Task: estimate the HSE06 result for N on As's site next to a vacancy of As in zinc-blende GaAs (space group F-43m) (in the lowest form on its migration path) (remark: a rival form or path lies close; the same calculation in r2SCAN missed its lab check).
Answer: lowest principal value of the force dipole tensor at defect charge q = +1, Fermi level at the top of the valence band (positive when it dilates the crystal) -24.6 eV, second-largest principal value of the elastic dipole tensor P_ij at q = +1 with the Fermi level at the valence band edge (positive sign for expansion) -14.7 eV and largest principal value of the elastic dipole tensor in charge state +1 with the Fermi level at the VBM (positive for lattice expansion) -9.5 eV

Q: What does r2SCAN give for O-site As in monoclinic Ga2O3 (ground-state structure at each charge state q) (remark: not checked against measurements)?
A: The lowest principal value of the force dipole tensor at defect charge q = -1, Fermi level at the top of the valence band (positive when it dilates the crystal) is 17.5 eV, the second-largest principal value of the elastic dipole tensor P_ij at q = -1 with the Fermi level at the valence band edge (positive sign for expansion) is 19.0 eV and the largest principal value of the elastic dipole tensor in charge state -1 with the Fermi level at the VBM (positive for lattice expansion) is 30.4 eV.

Task: estimate the DD-r²SCAN result for Si-site Ta in zinc-blende SiGe (atomically ordered alloy, global-minimum geometry for each charge state q) (remark: not checked against measurements).
Answer: lowest principal value of the force dipole tensor at defect charge q = +1, Fermi level at the top of the valence band (positive when it dilates the crystal) -11.3 eV, second-largest principal value of the elastic dipole tensor P_ij at q = +1 with the Fermi level at the valence band edge (positive sign for expansion) 0.0 eV and largest principal value of the elastic dipole tensor in charge state +1 with the Fermi level at the VBM (positive for lattice expansion) 7.7 eV

Q: What does HSE06 give for a defect pair of Hf-site Al and an O-site vacancy in monoclinic HfO2 (space group P21/c, no. 14) (ground-state structure at each charge state q) (remark: the supercell may bias an open shell's anisotropy; not checked against measurements)?
A: The minimum principal component of the elastic dipole tensor for q = 0 (positive = expansive) is -11.1 eV, the median of the three elastic dipole tensor eigenvalues for the defect with charge 0 (positive when the crystal tends to expand) is -5.6 eV and the largest eigenvalue of the defect force-dipole tensor at charge 0 (positive when the defect expands the lattice) is -0.4 eV.

Task: estimate the HSE06 result for H in an interstitial position in c-BAs (ground-state structure at each charge state q) (remark: not checked against measurements).
Answer: lowest principal value of the force dipole tensor at defect charge q = -1, Fermi level at the top of the valence band (positive when it dilates the crystal) 3.4 eV, second-largest principal value of the elastic dipole tensor P_ij at q = -1 with the Fermi level at the valence band edge (positive sign for expansion) 3.4 eV and largest principal value of the elastic dipole tensor in charge state -1 with the Fermi level at the VBM (positive for lattice expansion) 10.6 eV

Q: What does HSE06 give for a defect pair of C-site P and a Si-site vacancy in 4H-SiC (ground-state structure at each charge state q) (remark: not checked against measurements)?
A: The lowest principal value of the force dipole tensor at defect charge q = -3, Fermi level at the top of the valence band (positive when it dilates the crystal) is 13.0 eV, the second-largest principal value of the elastic dipole tensor P_ij at q = -3 with the Fermi level at the valence band edge (positive sign for expansion) is 14.7 eV and the largest principal value of the elastic dipole tensor in charge state -3 with the Fermi level at the VBM (positive for lattice expansion) is 14.7 eV.

Task: estimate the DD-r²SCAN result for Pd on Ga's site in wurtzite GaN (space group P63mc) (in its lowest form at each charge) (remark: not checked against measurements).
Answer: minimum principal component of the elastic dipole tensor for q = 0 (positive = expansive) 7.0 eV, median of the three elastic dipole tensor eigenvalues for the defect with charge 0 (positive when the crystal tends to expand) 7.0 eV and largest eigenvalue of the defect force-dipole tensor at charge 0 (positive when the defect expands the lattice) 7.2 eV

Q: What does DD-r²SCAN give for a defect pair of O-site F and O-site N in ZrHfO4 (space group Pc, no. 7) (atomically ordered alloy, global-minimum geometry for each charge state q) (remark: not checked against measurements)?
A: The lowest principal value of the force dipole tensor at defect charge q = +2, Fermi level at the top of the valence band (positive when it dilates the crystal) is 4.2 eV, the second-largest principal value of the elastic dipole tensor P_ij at q = +2 with the Fermi level at the valence band edge (positive sign for expansion) is 7.9 eV and the largest principal value of the elastic dipole tensor in charge state +2 with the Fermi level at the VBM (positive for lattice expansion) is 11.2 eV.

Q: What does r2SCAN give for a defect pair of Ga at a substitutional site and F in an interstitial position in Si-I (ground-state structure at each charge state q)?
A: The minimum principal component of the elastic dipole tensor for q = 0 (positive = expansive) is 5.9 eV, the median of the three elastic dipole tensor eigenvalues for the defect with charge 0 (positive when the crystal tends to expand) is 6.3 eV and the largest eigenvalue of the defect force-dipole tensor at charge 0 (positive when the defect expands the lattice) is 17.4 eV.

Q: What does DD-r²SCAN give for Mg on Zr's site next to a vacancy of O in monoclinic ZrO2 (space group P21/c) (in its lowest form at each charge) (remark: the supercell may bias an open shell's anisotropy; a doubtful electronic state; not checked against measurements)?
A: The lowest principal value of the force dipole tensor at defect charge q = -1, Fermi level at the top of the valence band (positive when it dilates the crystal) is -5.9 eV, the second-largest principal value of the elastic dipole tensor P_ij at q = -1 with the Fermi level at the valence band edge (positive sign for expansion) is -3.3 eV and the largest principal value of the elastic dipole tensor in charge state -1 with the Fermi level at the VBM (positive for lattice expansion) is 3.5 eV.

Q: What does DD-r²SCAN give for B on Si's site next to interstitial H in Si2N2O (space group Cmc21) (in its lowest form at each charge) (remark: not checked against measurements)?
A: The minimum principal component of the elastic dipole tensor for q = 0 (positive = expansive) is -7.6 eV, the median of the three elastic dipole tensor eigenvalues for the defect with charge 0 (positive when the crystal tends to expand) is -4.2 eV and the largest eigenvalue of the defect force-dipole tensor at charge 0 (positive when the defect expands the lattice) is 6.0 eV.

Q: What does DD-r²SCAN give for Mo in an interstitial position in alpha-Al2O3 (space group R-3c, no. 167) (ground-state structure at each charge state q) (remark: the supercell may bias an open shell's anisotropy; not checked against measurements)?
A: The lowest principal value of the force dipole tensor at defect charge q = +2, Fermi level at the top of the valence band (positive when it dilates the crystal) is 24.9 eV, the second-largest principal value of the elastic dipole tensor P_ij at q = +2 with the Fermi level at the valence band edge (positive sign for expansion) is 24.9 eV and the largest principal value of the elastic dipole tensor in charge state +2 with the Fermi level at the VBM (positive for lattice expansion) is 46.8 eV.

Q: What does PBEsol give for a defect pair of Mn at a substitutional site and a lattice vacancy in bcc Nb (minimum-energy geometry along the jump path) (remark: this method missed its lab check)?
A: The algebraically smallest eigenvalue of P_ij, the elastic dipole tensor (positive if the crystal expands) is -18.1 eV, the P_2, elastic dipole tensor eigenvalue with P_1 ≤ P_2 ≤ P_3 (positive for expansion) is -18.1 eV and the maximum eigenvalue of the elastic dipole tensor P_ij (positive = expansive) is -16.8 eV.

Task: estimate the HSE06 result for a defect pair of Si-site P and a N-site vacancy in β-Si3N4 (ground-state structure at each charge state q) (remark: not checked against measurements).
Answer: minimum principal component of the elastic dipole tensor for q = 0 (positive = expansive) -17.6 eV, median of the three elastic dipole tensor eigenvalues for the defect with charge 0 (positive when the crystal tends to expand) -8.1 eV and largest eigenvalue of the defect force-dipole tensor at charge 0 (positive when the defect expands the lattice) 8.4 eV

Task: estimate the HSE06 result for a defect pair of N-site S and a N-site vacancy in w-AlN (minimum-energy geometry along the jump path) (remark: the pair may not be bound; a rival form or path lies close; not checked against measurements).
Answer: lowest principal value of the force dipole tensor at defect charge q = +2, Fermi level at the top of the valence band (positive when it dilates the crystal) 9.2 eV, second-largest principal value of the elastic dipole tensor P_ij at q = +2 with the Fermi level at the valence band edge (positive sign for expansion) 10.0 eV and largest principal value of the elastic dipole tensor in charge state +2 with the Fermi level at the VBM (positive for lattice expansion) 24.3 eV

Q: What does HSE06 give for Co at a substitutional site in alpha-Ge (ground-state structure at each charge state q)?
A: The lowest principal value of the force dipole tensor at defect charge q = -1, Fermi level at the top of the valence band (positive when it dilates the crystal) is -5.5 eV, the second-largest principal value of the elastic dipole tensor P_ij at q = -1 with the Fermi level at the valence band edge (positive sign for expansion) is 2.0 eV and the largest principal value of the elastic dipole tensor in charge state -1 with the Fermi level at the VBM (positive for lattice expansion) is 2.0 eV.

Q: What does r2SCAN give for N in an interstitial position in C (space group Fd-3m, no. 227) (ground-state structure at each charge state q)?
A: The lowest principal value of the force dipole tensor at defect charge q = -1, Fermi level at the top of the valence band (positive when it dilates the crystal) is 8.4 eV, the second-largest principal value of the elastic dipole tensor P_ij at q = -1 with the Fermi level at the valence band edge (positive sign for expansion) is 12.8 eV and the largest principal value of the elastic dipole tensor in charge state -1 with the Fermi level at the VBM (positive for lattice expansion) is 65.4 eV.

Q: What does r2SCAN give for Cu in an interstitial position in anatase TiO2 (minimum-energy geometry along the jump path) (remark: the supercell may bias an open shell's anisotropy; not checked against measurements)?
A: The lowest principal value of the force dipole tensor at defect charge q = +2, Fermi level at the top of the valence band (positive when it dilates the crystal) is 7.4 eV, the second-largest principal value of the elastic dipole tensor P_ij at q = +2 with the Fermi level at the valence band edge (positive sign for expansion) is 12.3 eV and the largest principal value of the elastic dipole tensor in charge state +2 with the Fermi level at the VBM (positive for lattice expansion) is 12.3 eV.

Task: estimate the DD-r²SCAN result for O-site P in wurtzite ZnO (ground-state structure at each charge state q) (remark: not checked against measurements).
Answer: lowest principal value of the force dipole tensor at defect charge q = -1, Fermi level at the top of the valence band (positive when it dilates the crystal) 12.8 eV, second-largest principal value of the elastic dipole tensor P_ij at q = -1 with the Fermi level at the valence band edge (positive sign for expansion) 12.8 eV and largest principal value of the elastic dipole tensor in charge state -1 with the Fermi level at the VBM (positive for lattice expansion) 13.5 eV

Q: What does r2SCAN give for Ge-site Cu in rutile GeO2 (space group P42/mnm, no. 136) (ground-state structure at each charge state q) (remark: the supercell may bias an open shell's anisotropy; not checked against measurements)?
A: The lowest principal value of the force dipole tensor at defect charge q = -2, Fermi level at the top of the valence band (positive when it dilates the crystal) is 5.5 eV, the second-largest principal value of the elastic dipole tensor P_ij at q = -2 with the Fermi level at the valence band edge (positive sign for expansion) is 11.5 eV and the largest principal value of the elastic dipole tensor in charge state -2 with the Fermi level at the VBM (positive for lattice expansion) is 18.4 eV.

Q: What does r2SCAN give for N on O's site next to a vacancy of O in InGaZnO4 (space group P2/m) (with its cations ordered, in its lowest form at each charge) (remark: not checked against measurements)?
A: The lowest principal value of the force dipole tensor at defect charge q = +1, Fermi level at the top of the valence band (positive when it dilates the crystal) is 1.9 eV, the second-largest principal value of the elastic dipole tensor P_ij at q = +1 with the Fermi level at the valence band edge (positive sign for expansion) is 2.1 eV and the largest principal value of the elastic dipole tensor in charge state +1 with the Fermi level at the VBM (positive for lattice expansion) is 8.1 eV.

Task: estimate the RPBE result for Ta on Co's site next to a vacancy of Co in fluorite-type CoSi2 (space group Fm-3m) (in the lowest form on its migration path) (remark: not checked against measurements).
Answer: algebraically smallest eigenvalue of P_ij, the elastic dipole tensor (positive if the crystal expands) 6.8 eV, P_2, elastic dipole tensor eigenvalue with P_1 ≤ P_2 ≤ P_3 (positive for expansion) 10.9 eV and maximum eigenvalue of the elastic dipole tensor P_ij (positive = expansive) 11.1 eV

Q: What does HSE06 give for Y-site Ni in bixbyite Y2O3 (ground-state structure at each charge state q) (remark: the supercell may bias an open shell's anisotropy; not checked against measurements)?
A: The minimum principal component of the elastic dipole tensor for q = 0 (positive = expansive) is -17.6 eV, the median of the three elastic dipole tensor eigenvalues for the defect with charge 0 (positive when the crystal tends to expand) is -10.7 eV and the largest eigenvalue of the defect force-dipole tensor at charge 0 (positive when the defect expands the lattice) is -8.3 eV.

Task: estimate the r2SCAN result for La-site Ni in hexagonal La2O3 (ground-state structure at each charge state q) (remark: the supercell may bias an open shell's anisotropy; not checked against measurements).
Answer: lowest principal value of the force dipole tensor at defect charge q = -1, Fermi level at the top of the valence band (positive when it dilates the crystal) -6.1 eV, second-largest principal value of the elastic dipole tensor P_ij at q = -1 with the Fermi level at the valence band edge (positive sign for expansion) -4.4 eV and largest principal value of the elastic dipole tensor in charge state -1 with the Fermi level at the VBM (positive for lattice expansion) -0.8 eV